Calculated properties

When MgZn11Al (C2/m) is calculated with r2SCAN (remark: metallic, and in good metals electrons carry most of the heat), the ratio of bulk modulus to shear modulus is 2.69, the longitudinal speed of sound is 4.37 km/s, the transverse wave speed c_T is 2.18 km/s, the v_m is 2.45 km/s, the Debye temperature is 294 K and the minimum lattice thermal conductivity is 0.79 W/m·K.

We ran r2SCAN+rVV10 on Ra3SrSe4 (Cmmm, No. 65) and found that its average volume per atom is 37.2 Å3/atom.

We ran r2SCAN on Pd6Au5As (Immm, No. 71) and found that its D(E_F) with spin-orbit interaction is 0.29 per eV per atom.

We ran r2SCAN on La2Pt4GeSi3 (P-4m2) and found that its width of the photon-energy range with hyperbolic dispersion is 0.00 eV and its average interband ε₂ between 800 and 2500 nm is 31.

We ran r2SCAN on LaZnGe (P63/mmc) and found that its average interband ε₂ between 800 and 2500 nm is 20.

When YScGe2 (Pmc21) is calculated with r2SCAN, the average interband ε₂ between 800 and 2500 nm is 20.

When TlCuGaF6 (C2, No. 5) is calculated with r2SCAN shifted to the HSE06 gap, the n_∞ is 1.51, the ion-clamped dielectric constant is 2.29, the index of refraction at 589 nm is 1.53, the zero-frequency electronic birefringence Δn(0) is 0.032, the double refraction for 589 nm light is 0.035 and the Abbe number is 55.

When Nb5Sb4 (I4/m, No. 87) is calculated with r2SCAN, the imaginary part of the interband dielectric function at 3 eV is 17 and the imaginary part of the interband dielectric function at 5 eV is 12.